Calculations on B2 Mo1 Ni1 (P2<sub>1</sub>/m) with r²SCAN yield a lattice constant a of 3.688 Å, a lattice constant b of 3.034 Å, a lattice constant c of 6.609 Å, a density of 7.977 g/cm³, a mean distance to the nearest neighbour of 1.973 Å and a β of the conventional cell of 97.03 °.
Calculations on Al1 Co4 Nb1 (F-43m) with WC yield a density of states within about 0.4 eV of the Fermi level of 1.344 states/eV per atom, a spin polarisation near the Fermi level of -23.07 % and a largest spin moment on one atom of 0.484 μB.
With PBEsol, we obtain for a neutral Cu<sub>Ru</sub> center in Cu2 Ru1 Sc4 Zn1 (R-3m) (32-atom supercell, referenced to the pure elements) a formation energy of 0.71 eV.
Calculations on a Sb<sub>Sn</sub> center in Pt7 Sn1 (Fm-3m) (1/4 substitution) with r²SCAN yield a lattice constant a of 7.971 Å, a mean distance from the doped site to its 12 nearest neighbours of 2.823 Å and a change in volume per atom of 0.179 %.
With PBEsol, we obtain for Rh substituting for Pt in Sr2PtH4 (I4/mmm) (1 in 5) a substitution energy of 2.00 eV.
Calculations on the Ca1 Rh1 Sb2 (11-20) surface (R3m) (8.5 Å thick film) with r²SCAN+rVV10 (remark: doubtful: it includes the strain energy of another functional's geometry) yield a surface energy of 0.90 J/m2.
With SCAN+rVV10, we obtain for a neutral V<sub>O</sub> center (2-fold site) in As2 Ba1 Ca2 O8 (R-3) (26-atom supercell, referenced to the pure elements) (remark: doubtful: it includes the strain energy of another functional's geometry) a formation energy of 2.91 eV.
Calculations on a sheet of Pd1 Pt1 Se1 Te3 (P3m1) (2L) with r²SCAN+D3(BJ) yield a mean distance to the nearest neighbour of 2.652 Å, a height between the outermost atoms of 18.09 Å and a mean spacing of the layers of 10.18 Å.
Calculations on the Ag2 In1 Zn1 (100) surface (I4/mmm) (6.2 Å thick film) with r²SCAN yield a mean distance to the nearest neighbour of 2.857 Å, a distance between the film's outermost nuclei of 4.488 Å and a shortest distance between two atoms of 2.818 Å.
With r²SCAN, we obtain for a vanadium atom occupying a W lattice site in Mg3 N4 W1 (Pmn2<sub>1</sub>) (1/4 substitution) a lattice constant a of 6.728 Å, a lattice constant b of 5.818 Å, a lattice constant c of 5.203 Å, a mean distance from the doped site to its 4 nearest neighbours of 1.810 Å and a change in volume per atom of -0.890 %.
With HSE06, we obtain for Ta substituting for Zr in Zr4PtGa (I422) (1 in 16) (remark: doubtful: the cells may differ in a second way, such as a distortion that only some of them made, so their differences needn't come from the stated change) a density of states within about 0.4 eV of the Fermi level of 0.768 states/eV per atom.
Calculations on Cu5 Pt3 (R-3m) with HSE06 yield a density of states within about 0.4 eV of the Fermi level of 0.343 states/eV per atom.
With r²SCAN, we obtain for the B2 Ir1 La1 Ru1 (100) surface (I-4m2) (7.8 Å thick film) a work function of 4.14 eV.
Calculations on a Ta<sub>Zr</sub> center (8-fold site) in Ni1 Sb3 Zr5 (P6<sub>3</sub>/mcm) (1/20 substitution) with r²SCAN yield a lattice constant a of 8.592 Å, a lattice constant c of 5.767 Å, a mean distance from the doped site to its 8 nearest neighbours of 2.963 Å and a change in volume per atom of -0.810 %.
Calculations on C3 Ga1 Nb4 (P6<sub>3</sub>/mmc) with r²SCAN+SOC yield a density of states within about 0.4 eV of the Fermi level of 0.294 states/eV per atom.
With vdW-DF2, we obtain for ordered Ta<sub>0.5</sub>Nb<sub>0.5</sub>W<sub>0.5</sub>Mo<sub>1.5</sub> (P2<sub>1</sub>/m) a density of states within about 0.4 eV of the Fermi level of 0.543 states/eV per atom.
With r²SCAN+rVV10, we obtain for the C3 Hf1 Ta1 V1 (100) surface (I4mm) (9.4 Å thick film) a density of states within about 0.2 eV of the Fermi level of 0.351 states/eV per atom.
Calculations on Cd1 Cl2 F2 Rb2 (I4/mmm) with PBEsol yield a formation energy of -2.12 eV/atom.
Calculations on an O<sub>N</sub> center (site 2 of 5) in Al4 As1 Ga2 N5 (Cm) (1/10 substitution) with r²SCAN yield a substitution energy of -2.37 eV.
With PBEsol+DMFT, we obtain for Hg1 La2 Rh3 (R-3m) a largest lasting moment of a d shell in the paramagnet of 0.059 μB, a largest instantaneous moment of a d shell of 1.200 μB and a mass enhancement of the quasiparticles of 1.111.
With ωB97X, we obtain for Ga1 I4 K2 Na1 (P2/m) a calculated widest gap near the Fermi level of 8.118 eV and a calculated gap between filled and empty levels of 8.118 eV.
With r²SCAN+SOC, we obtain for the (100) surface of Zr2Sn (Pnma) (8.9 Å film) a work function of 3.62 eV.
Calculations on Ga3 Sr2 (Cmcm) with r²SCAN yield a lattice constant a of 4.785 Å, a lattice constant b of 26.98 Å, a lattice constant c of 4.320 Å, a density of 4.579 g/cm³, a mean distance to the nearest neighbour of 2.860 Å and a shortest distance between two atoms of 2.491 Å.
With SCAN+rVV10, we obtain for a neutral H<sub>i</sub> center in ordered Zr<sub>0.5</sub>Ti<sub>0.5</sub>TaSi<sub>4</sub> (Amm2) (36-site supercell) a density of states within about 0.4 eV of the Fermi level of 0.394 states/eV per atom.
With PBEsol, we obtain for the (11-20) surface of Ru3RhCo3 (R3m) (3.9 Å film) a work function of 4.51 eV.
With PBEsol, we obtain for ordered Cs<sub>0.5</sub>Rb<sub>1.5</sub>PdH<sub>2</sub> (Amm2) a bulk modulus of 16 GPa.
Calculations on a Mn<sub>Cd</sub> center (site 1 of 6) in ordered CdS<sub>0.625</sub>Se<sub>0.125</sub>Te<sub>0.25</sub> (Pmm2) (1/16 substitution) with r²SCAN+rVV10 yield a net spin moment of the cell of 5 μB and a largest spin moment on one atom of 4.373 μB.
Calculations on Nb1 O8 V2 W1 (Cm) with r²SCAN yield a lattice constant a of 12.45 Å, a lattice constant b of 3.866 Å and a lattice constant c of 6.594 Å.
With r²SCAN, we obtain for Al4NAsBiSb (Pm) a density of 4.578 g/cm³, a mean distance to the nearest neighbour of 2.291 Å, a lattice constant a of 7.395 Å, a lattice constant b of 4.083 Å, a lattice constant c of 13.20 Å and a β of the conventional cell of 106.2 °.
With HSE06, we obtain for Cu substituting for Pd in TiPdZn2 (F-43m) (1 in 8) (remark: doubtful) a substitution energy of 1.22 eV.
Calculations on Ru2 Si1 (C2/m) with r²SCAN yield a shortest distance between two atoms of 2.401 Å.
Calculations on an In<sub>Ga</sub> center (4-fold site) in ordered CaIr<sub>2</sub>Ga<sub>1.5</sub>Al<sub>0.5</sub> (P-4m2) (1/12 substitution) with PBEsol yield a density of states within about 0.4 eV of the Fermi level of 0.425 states/eV per atom.